DFT results

Formula	Space group	System	Theory	Remark	Result
SrTiO3 in the amorphous state	-	reaction Sr-O + H2 → Sr-H + H-O of one molecule with one Sr-O bond, at one 2.48 Å bond picked as typical, with the attacked Sr bonded to 6 O, and the leaving O to 1 Ti and 3 Sr at angles of 99°, 110° and 149° to the bond	r2SCAN on r2SCAN+rVV10 geometries	not checked against measurements; a learned potential made the glass; other bonds change too; the search is unsure in glasses with a metal	energy of the molecular precursor state relative to the gas-phase molecule plus the empty glass 0.64 eV
a-In–Ga–Zn–O with cation ratio In:Ga:Zn = 3:1:1	-	O atom (bonded to 2 In and 2 Zn; to 1 In and 2 Zn without the defect; 3.27 Å from the defect) at an O vacancy (charge 0; the missing O was bonded to 2 In and 2 Zn; nearest metals Zn at 1.5 Å, In at 1.9 Å, In at 2.3 Å, Zn at 2.3 Å and Zn at 3.5 Å)	LAK on r2SCAN geometries	such values missed their lab check; a learned potential made the glass; it may ionize in a larger cell	¹⁷O quadrupolar coupling constant C_Q 3.41 MHz
single Sc atom on freestanding 1T-PtS2 monolayer with two S vacancies at nearest sites on opposite faces	-	where it lands, in a periodic sheet of 46 atoms	HSE06+rVV10 on r2SCAN+rVV10 geometries	-	highest occupied level relative to vacuum on the atom side -5.67 eV; LUMO energy relative to the vacuum level on the atom's side -4.79 eV
Ru(10-10) + 1.1 I/nm² (adsorbed on the bare surface)	-	0.92 nm² cell	rev-vdW-DF2//r2SCAN+rVV10	r2SCAN+rVV10 missed its lab check on level shifts; r2SCAN+rVV10's magnetism here may be an artefact	work function 4.94 eV; ΔΦ relative to the unmodified surface -0.07 eV
cubic ordered In0.25Al0.75As	P-43m, No. 215	K-for-In substitution (K_In), an ordered alloy	HSE06 hybrid DFT	-	(+/0) donor level above the valence band 0.44 eV; (+/0) donor level below the conduction band 1.71 eV; (0/−) acceptor level above the valence band 0.81 eV; (0/−) acceptor level below the conduction band 1.34 eV; (−/2−) double acceptor level above the valence band 1.16 eV; (−/2−) double acceptor level below the conduction band 0.99 eV
*SiF2N(CH3)2 decomposition to *N(CH3)2 + *SiF2 over the Ni/Si-terminated (010) facet of NiSi (lattice constants b < a < c)	-	-	r2SCAN+rVV10//rev-vdW-DF2	not checked against measurements	energy change of the surface reaction, each species adsorbed on its own 0.07 eV
cubic Pt (platinum)	Fm-3m, No. 225	He hopping between interstitial positions	r2SCAN meta-GGA	not checked against measurements; run without spin, though r2SCAN would give the crystal moments; in at least one functional the barrier is too small to resolve	migration barrier for 3D diffusion without ZPE correction 0.02 eV; activation barrier for 3D migration including zero-point vibrational energy -0.01 eV
m-hafnium(IV) oxide	-	Si–W defect pair (Si_Hf–W_Hf), charge 0, spin 1, about C1 symmetry, nucleus: Hf with 7 O at 2.07 to 2.30 Å, 3.33 Å from the atom with the most spin	HSE06 hybrid DFT	hardly checked against measurements for such a metal; the isotropic part lacks core polarization	isotropic component of the ¹⁷⁷Hf hyperfine tensor 13.4 MHz; ¹⁷⁷Hf dipolar HFC A_dip (A∥ = A_iso + 2A_dip) 0.45 MHz